Calculated properties

AgLi3H8N4 (space group I-4), -3% biaxial strain in the (001) plane
functional: revPBE
remark: doubtful
directional harmonic mean hole mass ⟨1/m_h*⟩⁻¹: 2.564 m_0

trigonal ScGe₂SbTe₅ (space group P3m1, #156), +1.5% biaxial strain in the (0001) plane
functional: rev-vdW-DF2
directional harmonic mean hole mass ⟨1/m_h*⟩⁻¹: 0.131 m_0
energy relative to the unstrained structure: 3.145 meV/atom
average in-plane stress (σ_xx + σ_yy)/2 (tensile > 0): 1.163 GPa

orthorhombic Sr₂HfZrO₆ (space group Pmm2, #25)
functional: PBEsol
remark: doubtful
directional harmonic mean hole mass ⟨1/m_h*⟩⁻¹: 1.371 m_0

gallium selenide, 2D form
functional: PBEsol
directional harmonic mean hole mass ⟨1/m_h*⟩⁻¹: 3.001 m_0

Pb2SnTiO6 (space group P4mm)
functional: PBEsol
directional harmonic mean hole mass ⟨1/m_h*⟩⁻¹: 0.588 m_0

trigonal HfSnS₃Se (space group P3m1, #156), +2.4% uniaxial strain along [1-100], other dimensions held
functional: PBE
directional harmonic mean hole mass ⟨1/m_h*⟩⁻¹: 0.334 m_0

orthorhombic ordered GeS₀.₅Se₀.₅ (space group Pmn2₁, #31), +1.2% biaxial strain in the (010) plane
functional: TASK
remark: doubtful
directional harmonic mean hole mass ⟨1/m_h*⟩⁻¹: 0.344 m_0

orthorhombic B₃P₂As (space group Imm2, #44)
functional: PBEsol+D3(BJ)
directional harmonic mean hole mass ⟨1/m_h*⟩⁻¹: 0.275 m_0

Al2SSe2 (space group P3m1), at 3 GPa
functional: PBE+D3(BJ)
remark: doubtful: the gap is so narrow that the bands may be inverted
directional harmonic mean hole mass ⟨1/m_h*⟩⁻¹: 0.432 m_0

pyrite-type CdSe₂, +1% biaxial strain in the (001) plane
functional: PBEsol
directional harmonic mean hole mass ⟨1/m_h*⟩⁻¹: 0.383 m_0
energy relative to the unstrained structure: 0.920 meV/atom
average in-plane stress (σ_xx + σ_yy)/2 (tensile > 0): 0.684 GPa

tetragonal Si₂C₃ (space group I-4m2, #119), -1.2% uniaxial strain along [001]
functional: PBEsol
remark: doubtful
directional harmonic mean hole mass ⟨1/m_h*⟩⁻¹: 0.657 m_0

Ba2LiScO4 (space group P4/mmm), +1% biaxial strain in the (001) plane, other dimensions held
functional: RPBE
directional harmonic mean hole mass ⟨1/m_h*⟩⁻¹: 1.010 m_0

Ge5SnN8 (space group Pm)
functional: PBE
remark: doubtful
directional harmonic mean hole mass ⟨1/m_h*⟩⁻¹: 5.606 m_0

monoclinic ZrWO₅ (space group Pm, #6), +2% biaxial strain in the (001) plane
functional: GLLB-SC
directional harmonic mean hole mass ⟨1/m_h*⟩⁻¹: 2.706 m_0

trigonal CuP₂SbSe₆ (space group P-31c, #163), +0.8% biaxial strain in the (11-20) plane
functional: PBE+D3(BJ)
remark: doubtful
directional harmonic mean hole mass ⟨1/m_h*⟩⁻¹: 0.415 m_0

rhombohedral ScInO₃ (space group R32, #155)
functional: mBJ
directional harmonic mean hole mass ⟨1/m_h*⟩⁻¹: 1.628 m_0

ferroelectric lithium niobate (space group R3c, #161), -2% uniaxial strain along [1-100]
functional: PBEsol
directional harmonic mean hole mass ⟨1/m_h*⟩⁻¹: 1.817 m_0
energy relative to the unstrained structure: 2.306 meV/atom
stress along the uniaxial loading direction (positive for tension): -3.536 GPa

Sb2Si2O7 (space group Fd-3m)
functional: r2SCAN
remark: doubtful
directional harmonic mean hole mass ⟨1/m_h*⟩⁻¹: 1.951 m_0

InAlSb2 (space group P-4m2), +2% biaxial strain in the (110) plane
functional: PBE
remark: doubtful: the gap is so narrow that the bands may be inverted
directional harmonic mean hole mass ⟨1/m_h*⟩⁻¹: 0.053 m_0

monoclinic Cd₃Ga₂SnO₈ (space group Cm, #8), -2% biaxial strain in the (100) plane
functional: PBE
remark: doubtful
directional harmonic mean hole mass ⟨1/m_h*⟩⁻¹: 1.606 m_0

ZrSn4S10 (space group P-3m1)
functional: GLLB-SC
directional harmonic mean hole mass ⟨1/m_h*⟩⁻¹: 1.156 m_0

rhombohedral YAlN₂ (space group R-3m, #166)
functional: PBEsol
directional harmonic mean hole mass ⟨1/m_h*⟩⁻¹: 0.444 m_0
Hill shear modulus: 101.0 GPa
Hill-averaged Young's modulus: 259.0 GPa
elastic stiffness constant C11: 350.0 GPa
elastic stiffness constant C12: 138.6 GPa

ordered MoSe₀.₅S₁.₅, 2D form, -2.4% uniaxial strain along a shortest lattice vector
functional: LDA
directional harmonic mean hole mass ⟨1/m_h*⟩⁻¹: 0.639 m_0

SnSi5C6 (space group P3m1)
functional: GFN1-xTB (tight binding)
directional harmonic mean hole mass ⟨1/m_h*⟩⁻¹: 1.192 m_0